InCdAsS (R3m) by r2SCAN+D4 → electron effective mass 0.06 mₑ
Ba5In (P4/mmm), +2.4% biaxial strain in the (100) plane by DFT (PBEsol) → frequency of the lowest Γ-point optical mode (negative values denote imaginary frequencies) 22.50 cm^-1
RbMgN3O6 (R3) by r2SCAN meta-GGA (remark: doubtful) → direction-averaged hole mass mh (harmonic mean) 3.695 mₑ
Cd₃Mg₂STe₄ (R3m) by PET-OMAD-S (machine-learned potential) (remark: without LO-TO splitting) → highest Γ-point phonon frequency 289 cm^-1
RbKLi2S2 (P4mm) by WC → heat of formation -1.2 eV/atom
lanthanum osmium silicide (LaOs₂Si₂) (I4/mmm), at the lattice parameters of TbOs₂Si₂ by LDA+U+SOC → density of electronic states g(E) within roughly 0.4 eV on either side of the Fermi level 0.530 states/eV per atom
LaPdSn (P63/mmc) by HSE06 hybrid DFT → calculated E_gap 0.0 eV
intermetallic Ti₃Zn₂Cd (Cmmm) by SOGGA → volume 16 Å^3/atom
tantalum rhodium boride (TaRh₂B₄) (Immm) by HSE06 hybrid DFT → frequency of the lowest Γ-point optical mode (negative values denote imaginary frequencies) 110.4 cm^-1
Be₂CdS₂Se (Imm2) by r2SCAN0 → calculated smallest valence-to-conduction band gap at the same k-point 3.595 eV
cadmium mercury sulfide (Cd₃Hg₂S₅) (R3m), -3% uniaxial deformation along [0001], cell otherwise fixed by HSE06 hybrid DFT → calculated smallest valence-to-conduction band gap at the same k-point 1.179 eV, elastic strain energy 6.959 meV atom⁻¹, tension-positive uniaxial stress -2.901 GPa
Pb₂Sb₂O₄BrCl (Amm2) by r2SCAN meta-GGA → εs 27
NaGeSb (P3m1) by DFT-LDA → volume 26 Å^3/atom
AgCuZnSiSe4 (I-4) by DFT (PBEsol) → volume 22 Å^3/atom
Sn₅SiC₂ (R3m) by HSE06 hybrid DFT → volume 22 Å^3/atom
HfCr2N (P4/nmm), on the lattice of HfV2N by OFR2 → density of electronic states g(E) within roughly 0.2 eV on either side of the Fermi level 0.634 states/eV per atom